slab model of the orthorhombic Pbcn Hf0.5Zr0.5O2 (100) surface (free-standing, 6 cation layers), uncapped, strained +1.5% along both in-plane axes, Hf and Zr each occupying every other cation plane, face indexed on a 4.9 × 5.7 × 5.2 Å lattice / r2SCAN+rVV10 (remark: not checked against measurements) / E_surf (mean of both faces, relative to the equally strained crystal) 2.12 J m-2 / formation energy from unstrained monoclinic (P21/c) bulk 813.8 meV per cation / energy of the equally strained parent crystal relative to the unstrained bulk monoclinic (P21/c) phase 139.4 meV per cation / absolute value of the vacuum-level discontinuity across the film 0.00 eV
a free-standing (011) film of 12 cation layers cut from polar orthorhombic (Pca21) ZrO2, polar axis c, with 3 H2O taken up on each face and 1 × (H⁺ taken off on the positive face and H⁺ added on the negative face) per 38 Å² cell / r2SCAN+rVV10 (remark: not checked against measurements) / E_surf (mean of both faces, relative to the crystal and free H2O at 0 K) -0.08 J m-2 / energy measured from the monoclinic (P21/c) bulk and a reservoir of free H2O at 0 K 19.7 meV per cation / total energy of the corresponding bulk phase relative to the bulk m-phase (P21/c) 34.8 meV per cation
substrate-free HfO2 film with a thickness of 6 cation layers, cut parallel to the (011) plane of the polar Pca21 crystal, polar axis along c, 3 H2O adsorbed on each surface and 1 H⁺ transferred from the positive to the negative surface per 37 Å² cell / r2SCAN on r2SCAN+rVV10 geometries (remark: not checked against measurements) / E_surf (mean of both faces, relative to the crystal and free H2O at 0 K) -0.16 J m-2 / energy measured from the monoclinic (P21/c) bulk and a reservoir of free H2O at 0 K 0.0 meV per cation / total energy of the corresponding bulk phase relative to the bulk m-phase (P21/c) 61.7 meV per cation / cumulative H2O adsorption energy per cell on the initially bare film (negative if energetically favoured) -9.834 eV